First-principles data

Mn5VO8 (space group C2/m) by r²SCAN+U => net magnetic moment 0.29 μB per atom
orthorhombic Ru2Sn (space group Pnma, No. 62) by r²SCANh => net magnetic moment 0.00 μB per atom
orthorhombic bismuth thiophosphate (space group Ibca, No. 73) by r²SCAN+rVV10 => net magnetic moment 0.00 μB per atom
Pt3Cd2Ga (space group R-3m) by DFT (r2SCAN) => net magnetic moment 0.00 μB per atom